Calculated properties

r2SCAN+rVV10 gives TlCl2 in I-42m a net spin moment of 0.00 Bohr magnetons per atom.
r2SCAN+U gives double perovskite WMnCa2O6 a net spin moment of 0.00 Bohr magnetons per atom.
r2SCAN predicts that Sm4Sr3O9 in C2/m (remark: 4f moments left out) has a net spin moment of 0.00 Bohr magnetons per atom.
PBE predicts that cubic Laves phase Ir2Y has a net spin moment of 0.00 Bohr magnetons per atom.
r2SCAN+rVV10 gives CuLuPbS3 in Cmcm a net spin moment of 0.00 Bohr magnetons per atom.
PBE gives NdNaTe2 in R-3m (remark: 4f moments left out) a net spin moment of 0.00 Bohr magnetons per atom.
r2SCAN gives Ru3LuC in Pm-3m a net spin moment of 0.00 Bohr magnetons per atom.
r2SCAN gives BaAs2 in Pc a net spin moment of 0.00 Bohr magnetons per atom.
r2SCAN gives CeRu3B2 in P6/mmm a net spin moment of 0.00 Bohr magnetons per atom.
r2SCAN gives Ba2TaO3(BO3) in P21 a net spin moment of 0.00 Bohr magnetons per atom.
r2SCAN gives CrTi2B6 in P6/mmm a net spin moment of 0.22 Bohr magnetons per atom.
PBEsol gives SnNi2La5 in Ima2 a net spin moment of 0.00 Bohr magnetons per atom.
r2SCAN predicts that Pd2Be in I4/mmm has a net spin moment of 0.00 Bohr magnetons per atom.
PBE predicts that Zn3AuTi4 in Im-3m has a net spin moment of 0.00 Bohr magnetons per atom.
r2SCAN+U predicts that Tc2MnSrO6 in Pmc21 has a net spin moment of 0.00 Bohr magnetons per atom.
r2SCAN predicts that Sn2AlYb2Li in P-6m2 has a net spin moment of 0.00 Bohr magnetons per atom.
PBE predicts that La2SbO2 in Ibam has a net spin moment of 0.00 Bohr magnetons per atom.
r2SCAN+U gives CoB2O4 in I-4 a net spin moment of 0.00 Bohr magnetons per atom.
r2SCANh predicts that PdK2H4 in I4/mmm has a net spin moment of 0.00 Bohr magnetons per atom.
PBE gives Sc4Y2Ba2O11 in Amm2 a net spin moment of 0.00 Bohr magnetons per atom.
PBE predicts that double perovskite TaInBa2O6 has a net spin moment of 0.00 Bohr magnetons per atom.
r2SCAN+rVV10 predicts that TlCdI3 in Cmcm has a net spin moment of 0.00 Bohr magnetons per atom.
r2SCAN+rVV10 gives RhAcSi in P4/nmm a net spin moment of 0.00 Bohr magnetons per atom.
r2SCAN gives FeSc5Sb3 in P63/mcm a net spin moment of 0.01 Bohr magnetons per atom.
HSE06 predicts that CdSr2Sb2 in Cmc21 has a net spin moment of 0.00 Bohr magnetons per atom.
r2SCAN predicts that Ba2OS in R-3m has a net spin moment of 0.00 Bohr magnetons per atom.
HSEsol predicts that LaCa2NaS4 in I4/mmm has a net spin moment of 0.00 Bohr magnetons per atom.
PBE gives GaVPd2 in I4/mmm a net spin moment of 0.00 Bohr magnetons per atom.
r2SCAN gives Rh3RuFe4 in P4/mmm a net spin moment of 2.26 Bohr magnetons per atom.
r2SCAN+U+rVV10 predicts that Mn2K3Cl7 in I4/mmm has a net spin moment of 0.00 Bohr magnetons per atom.
r2SCAN+D4 predicts that BiY3S6 in P21/m has a net spin moment of 0.00 Bohr magnetons per atom.
r2SCANh gives TaTlO3 in Pm-3m a net spin moment of 0.00 Bohr magnetons per atom.